Calculated properties

Compound & Symmetry & Case & Method & Remark & Result \\
\hline
rutile tin dioxide & - & Al-on-Sn substitution, net spin moment: 1 μB for charge 0, 0 μB for charge -1 & HISS & such values missed their lab check & Franck–Condon shift d$_{FC}$ in charge state 0, from the geometry of charge state -1 1.38 eV; S$_{HR}$ in charge state 0, from the geometry of charge state -1 38; energy of the effective phonon mode at charge 0, 1D configuration coordinate for the 0/-1 transition 32 meV; Franck–Condon shift d$_{FC}$ in charge state -1, from the geometry of charge state 0 1.47 eV; S$_{HR}$ in charge state -1, from the geometry of charge state 0 38; energy of the effective phonon mode at charge -1, 1D configuration coordinate for the 0/-1 transition 35 meV \\
rearranged fluorinated hex-La$_2$O$_3$(0001) with F, F-substituted at 5.0 O per nm² (2 F per O) & - & 1.20 nm² slab cell & rev-vdW-DF2//r²SCAN+rVV10 & - & vacuum level shift relative to the unmodified surface, referenced to the electrostatic potential deep in the slab 0.60 eV \\
gallium nitride & - & Pt interstitial, charge +1, spin 1/2, about C1 symmetry, nucleus: Pt with 3 N at 1.95 to 2.45 Å and 5 Ga at 2.23 to 2.67 Å, part of the defect and with the most spin & hybrid DFT (HSE06) & - & net unpaired spin inside the atomic Voronoi polyhedron 0.344 electrons; integrated s spin density inside the atomic PAW sphere 0.001 electrons; l = 1 component of the spin population in the atom's PAW sphere 0.006 electrons; atomic d spin population ρ$_d$ (PAW sphere) 0.328 electrons \\
CC(O)CHC(CF2)O adsorbed on Al/Cu-terminated θ-CuAl2(101) & - & - & rev-vdW-DF2 & this method missed its lab check & reaction energy of formation from gaseous CH$_4$, H$_2$O, HF and H$_2$ 7.41 eV \\
germanium & - & substitutional Ni atom, 1e20 neutral defects per cm³ at 300 K, in the relaxation time approximation & r²SCAN + T-matrix and Boltzmann transport & this method missed its lab check; rough, as its electronic state depends on the k-points & frequency at which the cumulative κ$_L$ reaches 50% of its total 2.4 THz; MFP below which phonons contribute 50% of the lattice thermal conductivity 66 nm \\
wurtzite-structure Al$_{0.75}$Sc$_{0.25}$N with 6.25% cation-site occupancy by silicon and 2.08% charge-compensating metal-site vacancies & - & (0001) epitaxial film, biaxial strain of -1%, alloy modelled by one Al$_{32}$Sc$_{12}$Si$_3$N$_{48}$ SQS, spatially uniform P reversal passing through hexagonal BN-like layers & DFT (LDA) & the same calculation in r2SCAN+rVV10 missed its lab check; real films switch at far lower fields & intrinsic switching field from the maximum slope of the energy path, forward 28.2 MV/cm; intrinsic coercive field from the maximum slope of the switching path, backward 29.2 MV/cm \\
the gas-phase dissociative electron attachment e⁻ + Mg(iPr)2 → Mg(iPr) + iPr⁻ & - & - & CCSD(T)//ωB97X-D3(BJ) & not checked against measurements & 0 K thermochemical threshold energy 2.38 eV \\
orthorhombic B4 C4 Nb7 & #71 & relaxed using the r2SCAN functional, a the shortest axis and c the longest & PBEsol + Boltzmann transport with a constant mean free path & the same calculation in r2SCAN missed its lab check; so anisotropic that a polycrystal's value can lie far from the mean & ordinary R$_H$ (B ∥ a, B → 0, 295 K) -6.92 ×10⁻¹⁰ m³/C; weak-field ordinary Hall coefficient at 295 K with the magnetic field along the b axis -7.76 ×10⁻¹⁰ m³/C; 295 K low-field ordinary Hall coefficient (B along c, electrons negative, holes positive) -2.69 ×10⁻¹⁰ m³/C; low-field ordinary Hall constant at 295 K, averaged over field directions (positive if hole-like) -5.79 ×10⁻¹⁰ m³/C \\
loss of one H atom from adsorbed (CH$_3$)$_3$CNH$_2$ to the Ru(0001) surface, leaving CH$_3$C(CH$_2$)(CH$_3$)NH$_2$* and H*, at a NH precoverage of 7.9 per nm² & - & slab cell with a surface area of 1.02 nm² & rev-vdW-DF2 & this method missed its lab check on clean surfaces' barriers & ΔE$_a$,app (covered − clean), with gas-phase reference states 0.88 eV \\
monoclinic HfO2(010) between Pt(111) electrodes & - & Pt atom (bonded to 1 F at 2.24 Å and 9 Pt at 2.65 to 3.02 Å; bonded to the added F; 0.3 Å into the electrode from the electrode's outer plane) at interstitial F (1.9 Å into the monoclinic HfO2(010) from the electrode's outer plane) in a stack & LAK ΔSCF on r²SCAN geometries & atoms' shifts narrowly missed their lab check; one small model of the interface & Pt 4f core-level shift relative to the mean binding energy inside the defect-free electrode -0.03 eV \\
AlN(10-10) with full NH$_2$ coverage of the surface Al sites and full H coverage of the surface N sites (one per site) & - & reaction N-H* + AlHMe2 → N-AlMe2* + H2 (first ligand exchange), in-plane supercell area 0.93 nm² & RPBE//r²SCAN+rVV10 & not checked against measurements; includes a rearrangement after desorption & E$_{des}$ of the gaseous product -1.17 eV \\
three-coordinated Si defect (2 × Si, 1 × O neighbors) near the interface of Si(001) with HfSiO$_4$ & - & 0.6 Å into the Si from interface 2, the lower (001) face of Si against HfSiO4, total charge 0, reaction: Si• + H2S → Si-SH + H & RPBE & one path at one site in one model; the bonds that change differ from those named; the released atom ends up bonded, not free; not checked against measurements & E$_{TS}$ − E(DB⁰) − E(H$_2$S, gas) 1.94 eV; final-state energy relative to the isolated neutral dangling bond and gas-phase H$_2$S 1.26 eV \\
unsupported 6-cation-layer Hf$_{0.5}$Zr$_{0.5}$O$_2$ (101) slab cleaved from the tetragonal P42/nmc phase & - & indices on a 3.6×3.6×5.2 Å cell, alternating Hf and Zr planes, no adsorbates, 1 Ca substituting Hf plus 1 O vacancy per 45 Å² supercell, dopants in the mid-film layers & LDA on r²SCAN+rVV10 geometries & not checked against measurements; the doped film is only metastable; includes a rearrangement of a face & solution energy per Ca, taking up rock-salt CaO and giving off monoclinic HfO$_2$ 0.045 eV per Ca; absolute value of the change in the vacuum potential jump on dopant incorporation 0.29 eV \\
polar orthorhombic (Pca21) ZrO2 with Ce on 12.5% of the cation sites & - & clamped to the polar phase's (111) plane at +2% biaxial strain, in its own lowest orientation, one quasi-random Zr28Ce4O64 cell & DFT (r2SCAN) & not checked against measurements & short lattice constant of the pseudocubic cell 5.167 Å; b$_{pc}$ (a$_{pc}$ ≤ b$_{pc}$ ≤ c$_{pc}$) 5.188 Å; longest edge of the pseudocubic cell 5.369 Å \\
antipolar Pbca phase of ZrO$_2$ with 3.12% cation-site Y and 1.56% anion-site Cl substitution & - & fully relaxed Zr$_{31}$YO$_{63}$Cl supercell, one special quasi-random structure & HSE06 on r²SCAN+rVV10 geometries & not checked against measurements & highest occupied level relative to that of the polar Pca2_1 phase, aligned at the anions -0.12 eV; E$_{CBM}$ − E$_{CBM}$(polar Pca21 phase), aligned at the anions -0.08 eV \\
near-interfacial O_i defect in the SiO$_2$-on-4H-SiC(11-20) structure & - & in a-SiO$_2$, 0.4 Å from interface 2, nearest neighbours 1 C + 2 Si (q = 0) and 2 Si (q = -2) & hybrid DFT (HSE06) & one site in one model; its rebonding leaves an atom further out short of a bond; its depth differs with its charge; this method missed its lab check & isotropic C-13 hyperfine coupling of the atom with the most spin at charge state -1 95.6 MHz \\